Formula  System  Theory  Remark  Bader charge of Ir (ground state) [e]  Bader charge of Ir (with the core hole, counting its charge) [e]
Ir(111) (clean surface)  surface Ir atom (bonded to 9 Ir, and to Cl and Mo of the adsorbate; 0.1 Å above the adsorbate-free surface's top heavy atom) beside intact adsorbed MoOCl4, θ = 0.98 nm⁻²  r²SCAN on r²SCAN+rVV10 geometries  partly dissociated, with a bond stretched by over 18%; at best metastable, as a reacted form is lower  0.02  -0.13